Computed values

When monoclinic IrSbP (P2_1/c) is calculated with r2SCAN with spin–orbit coupling (remark: The undoped crystal's own electrons and holes change the coefficient by 10 μV/K or more up to 10¹⁸ per cm³ at 900 K, and the second set's often at heavier doping and lower temperature too. Those values hang on the gap, and on giving electrons and holes the same relaxation time. r2SCAN usually makes a gap too narrow. HSE06 gives these bands a gap of 1.39 eV), the equilibrium electron-hole pair density of the undoped crystal at 600 K is 7.6e+15 cm^-3 and the equilibrium electron-hole pair density of the undoped crystal at 900 K is 5e+17 cm^-3. We ran HSE06 with spin–orbit coupling on monoclinic ZrPbTl2Se4 (C2/c) and found that its equilibrium electron-hole pair density of the undoped crystal at 600 K is 5.4e+15 cm^-3 and its equilibrium electron-hole pair density of the undoped crystal at 900 K is 1.6e+17 cm^-3.